{"formula": "hexagonal MoN", "sg": "P63/mmc", "xc": "r²SCAN", "average on-site harmonic force constant for molybdenum [N/m]": 318, "average on-site harmonic force constant for nitrogen [N/m]": 222}
{"formula": "orthorhombic BeCd3O4", "sg": "Pmn21", "xc": "r²SCAN", "average on-site harmonic force constant for cadmium [N/m]": 151, "average on-site harmonic force constant for beryllium [N/m]": 203, "average on-site harmonic force constant for oxygen [N/m]": 188}
{"formula": "monoclinic F4K2Pd", "sg": "C2/m", "xc": "r²SCAN", "average on-site harmonic force constant for potassium [N/m]": 47, "average on-site harmonic force constant for palladium [N/m]": 394, "average on-site harmonic force constant for fluorine [N/m]": 110}
{"formula": "monoclinic C4CsKN6", "sg": "C2/c", "xc": "r²SCAN", "average on-site harmonic force constant for cesium [N/m]": 28, "average on-site harmonic force constant for potassium [N/m]": 32, "average on-site harmonic force constant for carbon [N/m]": 921, "average on-site harmonic force constant for nitrogen [N/m]": 597}